First-principles data

Q: What does PET-OMat-S (machine-learned potential) give for a W-for-Mo substitution (W_Mo) (next to 6 S) in MoVS3Te (P-6m2) (1 in every 6 substituted) (remark: doubtful: it includes the strain energy of another functional's geometry)?
A: The substitutional energy is 0.20 eV.

Task: estimate the PBEsol result for intermetallic SrSc4Zn5 (P4/mmm).
Answer: elastic tensor component C33 106.3 GPa, elastic tensor component C44 52.09 GPa, isotropic Poisson ratio (VRH) 0.255, speed of sound (longitudinal, polycrystalline) 4.893 km s⁻¹, S-wave velocity of the polycrystalline material 2.807 km s⁻¹ and Debye temperature from elastic constants 344.7 K